DFT results

Q: What does r2SCAN meta-GGA give for Zn$_2$AlTe$_4$ (No. 111)?
A: The density of states N(E) averaged over approximately E$_F$ ± 0.4 eV is 0.545 states/eV per atom.

Task: estimate the HSE06 hybrid DFT result for the (100) surface of BaSbO$_2$Cl (No. 63) (t$_{film}$ = 5.8 Å).
Answer: theoretical direct band gap 3.330 eV

Task: estimate the r2SCAN meta-GGA result for the (010) surface of YScInN$_3$ (No. 59) (t$_{film}$ = 11.8 Å).
Answer: theoretical E$_{gap}$ 1.5 eV

Task: estimate the DFT (PBEsol) result for the (100) surface of RbLiWO$_4$ (No. 82) (t$_{film}$ = 5.8 Å).
Answer: theoretical direct band gap 4.884 eV

Task: estimate the r²SCAN+SOC result for a neutral Ca vacancy (site 1 of 2) in Ca3MgIn12 (P4/mmm) (32-atom cell).
Answer: density of states N(E) averaged over approximately E$_F$ ± 0.4 eV 0.471 states/eV per atom

Q: What does HSE06 hybrid DFT give for a neutral rubidium-on-cesium antisite (RbCs) in CsRbLa$_2$O$_4$ (No. 187) (supercell size: 32 atoms)?
A: The theoretical width of the largest electronic gap close to E$_F$ is 4.405 eV and the theoretical energy gap between occupied and unoccupied states is 4.405 eV.

Q: What does PET-OMat-S (machine-learned potential) give for CsRb$_3$Au$_4$ (No. 166)?
A: The Hill shear modulus is 6.86 GPa, the Young's modulus E in the Hill approximation is 17.22 GPa, the single-crystal elastic constant C11 is 20.97 GPa, the single-crystal elastic constant C12 is 7.03 GPa, the single-crystal elastic constant C13 is 7.44 GPa and the single-crystal elastic constant C33 is 19.87 GPa.

Q: What does HSE06 hybrid DFT give for a neutral C vacancy in Nb2MoCN2 (P3m1) (24-atom cell, from the pure elements) (remark: doubtful: it includes the strain energy of another functional's geometry)?
A: The defect formation enthalpy ΔH$_f$ is 3.2 eV.

Q: What does DFT (PBEsol) give for Li$_2$FeCoO$_4$ (No. 44)?
A: The average volume per atom is 8 A^3/atom.

Q: What does PET-OMAD-S (machine-learned potential) give for a neutral calcium-on-barium antisite (CaBa) in BaCaZn$_2$Ge$_2$ (No. 164) (24-atom simulation cell, with respect to the elemental phases)?
A: The defect formation enthalpy ΔH$_f$ is 0.1 eV.

Task: estimate the v2-sregTM result for a substitutional manganese impurity at the copper site (MnCu) in Mg$_4$AuCu (No. 97) (1 out of 4).
Answer: density of states N(E) averaged over approximately E$_F$ ± 0.4 eV 0.414 states/eV per atom, DOS spin polarization near E$_F$ -11.27 % and maximum atom-resolved spin moment 3.512 μB

Task: estimate the DFT (PBEsol) result for a neutral S vacancy in Ti2S3 (P-31c) (40-atom cell, Ti-rich).
Answer: defect formation enthalpy ΔH$_f$ 1.0 eV

Task: estimate the DFT (PBEsol) result for a neutral silicon-on-germanium antisite (SiGe) (next to 4 Si) in Sn$_3$Ge$_2$Si$_3$ (No. 156) (32-atom simulation cell, with respect to the elemental phases).
Answer: defect formation enthalpy ΔH$_f$ 0.1 eV

Task: estimate the DFT (PBEsol) result for the (10-10) surface of Be2Re (P63/mmc) (3.8 Å film).
Answer: surface energy σ 3.9 J/m^2

Task: estimate the AM05 result for GeSi$_3$ (No. 25).
Answer: theoretical energy gap between occupied and unoccupied states 0.153 eV

Task: estimate the N12 result for Ta$_5$Co (No. 12).
Answer: density of states N(E) averaged over approximately E$_F$ ± 0.2 eV 0.733 states/eV per atom

Task: estimate the r2SCAN meta-GGA result for the (11$\bar{2}$0) surface of MgBeZn$_2$Te$_4$ (No. 156) (t$_{film}$ = 8.5 Å).
Answer: ionization energy 5.7 eV

Q: What does PBEsol+SOC give for a neutral Mo-on-Te antisite (next to 3 Mo) in WMo3S4Te4 (Pmm2) (24-atom cell)?
A: The M$_{tot}$ per cell is 1.999 μB, the maximum atom-resolved spin moment is 1.462 μB and the maximum on-site orbital magnetic moment (absolute value) is 0.043 μB.

Task: estimate the DFT (PBEsol) result for a substitutional boron impurity at the tin site (BSn) in kesterite CZTSe (No. 82) (1 out of 4).
Answer: ΔE$_{sub}$ 1.3 eV

Task: estimate the DFT (PBEsol) result for the (100) surface of Cs$_2$AuH$_5$ (No. 107) (t$_{film}$ = 12.4 Å).
Answer: surface energy σ 0.1 J/m^2

Q: What does DFT (PBEsol) give for the neutral palladium vacancy (VPd) (next to 9 Pd and 3 Rh) in RhPd$_4$ (No. 166) (Pd-rich limit, 35-atom supercell)?
A: The defect formation enthalpy ΔH$_f$ is 1.4 eV.

Q: What does HSE06 hybrid DFT give for Mn substituting for Cu in TiCu2Al (P63/mmc) (1 in 16)?
A: The ΔE$_{sub}$ is 1.7 eV.

Q: What does WC give for the (010) surface of Al$_5$P$_2$As$_2$Sb (No. 8) (t$_{film}$ = 6.0 Å) (remark: doubtful: it includes the strain energy of another functional's geometry)?
A: The surface energy σ is 0.9 J/m^2.

Q: What does rVV10+U give for USbAsO$_6$ (No. 8)?
A: The average volume per atom is 15 A^3/atom.

Task: estimate the r2SCAN meta-GGA result for La2Al4Sn3Si (Amm2).
Answer: average volume per atom 24 A^3/atom

Q: What does r²SCAN+D3(BJ) give for an ultrathin sheet of Hf$_3$ZrS$_4$Te$_4$ (No. 6) (1L)?
A: The E$_{form}$ is -1.3 eV per atom.

Task: estimate the SG4 result for a neutral Al-on-Ga antisite in ScZnGaAl (Pmmm) (32-atom cell).
Answer: density of states N(E) averaged over approximately E$_F$ ± 0.4 eV 0.320 states/eV per atom

Q: What does MACE-MPA-0 (machine-learned potential) give for MnFeCo3Ni3 (C2/m)?
A: The bulk elastic modulus is 187 GPa.

Task: estimate the BEEF-vdW result for a substitutional aluminum impurity at the scandium site (AlSc) in ScBiRu$_2$O$_6$ (No. 146) (1 out of 4) (remark: doubtful: the average over energy may be far from the value at the Fermi level itself, and can even change the other way).
Answer: density of states N(E) averaged over approximately E$_F$ ± 0.4 eV 0.665 states/eV per atom

Task: estimate the SOGGA result for Ba$_2$PbF$_6$ (No. 71).
Answer: theoretical direct band gap 5.231 eV

Q: What does DFT (PBEsol) give for the (100) surface of Hf$_8$Si (No. 139) (t$_{film}$ = 13.9 Å)?
A: The density of states N(E) averaged over approximately E$_F$ ± 0.2 eV is 1.013 states/eV per atom.

Q: What does HLE16 give for a neutral antimony-on-manganese antisite (SbMn) in LiMnSb (No. 129) (supercell size: 24 atoms)?
A: The M$_{tot}$ per cell is 3.994 μB and the maximum atom-resolved spin moment is 4.415 μB.